At the r²SCAN level, Pb2Sn2SeTe3 (space group R-3m) shows an E_form of -0.41 eV atom⁻¹.
At the HISS level, Hf2TaTe6 (space group C2/m) shows an electronic density of states near the Fermi level (within about 0.4 eV) of 0.325 states/eV per atom.